Computed values

ωB97X-D3(BJ) run on gas-phase reaction HfCpCl3 + cyclo[NHSiH2NHSiH2] → Hf(NHSiH2NHSiH2Cl)CpCl2, second reactant: a molecular model of a silazane ring of two Si; surface modeled: silicon nitride (remark: a structure keeps a stray imaginary mode) finished: activation entropy at 298 K and 1 bar (from separated reactants, singlet path) = -209.5 J/(mol K), zero-point contribution to the activation enthalpy (from separated reactants, singlet path) = 8.7 kJ/mol
r2SCAN on HSE06 geometries run on beta-Si3N4, As_{N} center, charge -1, spin 1/2, on the N site with 3 Si at a mean 1.74 Å, about C1 symmetry, nucleus: Si with 4 N at 1.73 to 1.76 Å, 3.17 Å from the atom with the most spin (remark: this charge is never the stable one) finished: net spin on the atom (in its Voronoi cell) = 0.022 electrons
RPBE run on an O vacancy near the interface of Al2O3 on GaN(0001), 0.8 Å into the amorphous Al2O3 from interface 1, the Ga face, (0001), of GaN against Al2O3, total charge 0, reaction: the O vacancy + H2 → 2 H on its cations (remark: one path at one site in one model; not checked against measurements) finished: forward barrier = 1.30 eV, reverse barrier = 1.98 eV, reaction energy (final less initial state) = -0.68 eV
rev-vdW-DF2 + harmonic transition-state theory run on outward N diffusion at Ru(10-10), areal density 1.4 N atoms/nm², from the strongest binding site no more than 2.15 Å below the surface to the strongest one on it (remark: almost no barrier, so only a formal rate) finished: log10 of the rate constant in s⁻¹ (200 °C) = 12.8, log10 of the rate constant in s⁻¹ (300 °C) = 12.8, log10 of the rate constant in s⁻¹ (400 °C) = 12.8
DFT-PBEsol run on P42/nmc tetragonal Hf0.5Zr0.5O2, Sm on 12.5% of cation sites, compensating O vacancies on 3.12% of O sites, relaxed lattice parameters and positions (zero stress), one Hf14Zr14Sm4O62 SQS, no configurational averaging (remark: the same calculation in r2SCAN+rVV10 missed its lab check; the polar phase is strongly distorted; the tetragonal cell is distorted, and is tetragonal only on average; nearer to cubic than to tetragonal) finished: energy relative to the polar Pca21 phase = -26.3 meV per formula unit
transition-state theory on optB88-vdW//r2SCAN+rVV10 run on bare Cu(111), reaction Ru(EtCp)2 → Ru(EtCp)* + EtCp* (Ru(EtCp)2 = bis(ethylcyclopentadienyl)ruthenium) at a full inhibitor layer of 1-hexyne (bound by BuCCH → C6H9* + ½ H2; 6.1 per nm²), 1.48 nm² cell, gas at 10 Pa (remark: not checked against measurements; a structure isn't fully relaxed; a surface atom is drawn up, over an unknown barrier; from a constrained structure, not a true saddle; its electronic state is in doubt; the final products' energy is unknown; with estimated vibrations) finished: log10 of the net rate per site in s⁻¹, ignoring competing reactions (150 °C) = -59.9, log10 of the net rate per site in s⁻¹, ignoring competing reactions (250 °C) = -48.6, log10 of the net rate per site in s⁻¹, ignoring competing reactions (350 °C) = -40.8
HISS run on missing O atom near the interface of amorphous HfO2 with amorphous In2O3, 0.5 Å into the amorphous In2O3 from interface 2, total charge 0, reaction: the O vacancy + H2 → 2 H on its cations (remark: one path at one site in one model; may include a change elsewhere in the stack; not checked against measurements) finished: reverse barrier = 0.68 eV
ωB97M-V//PBE0-D3(BJ) run on the gas-phase reaction [B(OtBu)3]2 → 2 B(OtBu)3 (remark: not checked against measurements; the dimer is a loose pair) finished: dissociation enthalpy at 298 K = 30.1 kJ/mol, Gibbs energy of reaction at 298 K and 1 bar = -27 kJ/mol, Gibbs energy of reaction at 500 K and 1 bar = -70 kJ/mol, Gibbs energy of reaction at 700 K and 1 bar = -114 kJ/mol
ωB97M-V//ωB97X-D3(BJ) run on gaseous MoCp2F, name: bis(cyclopentadienyl)fluoromolybdenum (remark: not checked against measurements; spin-contaminated) finished: vertical ionization energy = 6.24 eV
ωB97M-V//ωB97X-D3(BJ) run on gas-phase dissociative ionization e⁻ + ZnMePh → ZnPh⁺ + CH3 + 2 e⁻ (remark: not checked against measurements) finished: thermochemical threshold energy at 0 K = 10.28 eV
r2SCAN + T-matrix and Boltzmann transport run on zinc-blende GaP (space group F-43m, cubic), B_{Ga} center, neutral charge state, defect density 1×10²⁰ cm⁻³ (remark: this method missed its lab check) finished: lattice thermal conductivity at 300 K (with only the defect's mass change) = 70.6 W/(m K), lattice thermal conductivity at 300 K (with only the defect's force-constant change) = 75.4 W/(m K)
RPBE run on CsCl-structured RuAl(110) on both sides of 12.7 C atoms per square nanometre, stack given from the bottom upwards, close-packed rows aligned (remark: the same calculation in r2SCAN missed its lab check; an idealized interface; the parted faces rebuild; a lower structure may exist) finished: work of separation (at the weakest cut) = 2.67 J/m²